According to RPBE//rev-vdW-DF2, the reaction Rh(EtCp)(chd)* → Rh(chd)* + (EtCp)* on Rh(111) precovered with 10.2 H per nm² (1.57 nm² cell, chd: 1,3-cyclohexadiene) (remark: DFT didn't follow the whole path; the saddle is mainly another motion than the bond's breaking; the reactant is unbound in this method, so this means little) has an E_a from the adsorbed reactant of 1.19 eV.